Simulation summary

a near-interface O dangling bond bonded to two Hf for a-HfO$_{2}$ on 1L-WSe$_{2}$ (in the amorphous HfO$_{2}$, 1.6 Å away from interface 1) was studied in HSE06+D3(BJ) (remark: one site in one model; one charge is only metastable; this method missed its lab check), where its trap energy above the valence band of 1L WSe$_{2}$, 0/-1 transition equals -0.89 eV, its transition level below conduction band of monolayer WSe2 (0/-1) equals 2.64 eV, its trap energy E$_{T}$ − E$_{V}$ for the 0/-1 transition, with respect to the a-HfO$_{2}$ valence band equals 1.47 eV and its conduction band minimum of amorphous HfO$_{2}$ minus the (0/-1) charge transition level equals 4.08 eV.